Calculated properties

CeCu3GaAl (P2/m, #10), +1.2% isotropic strain within the (010) plane; PET-OMat-S (machine-learned potential); V/N 16.5 Å³/atom
Tl4Ga4S3Se5 (P3m1, #156), -1% isotropic strain within the (0001) plane; LDA; V/N 24.8 Å³/atom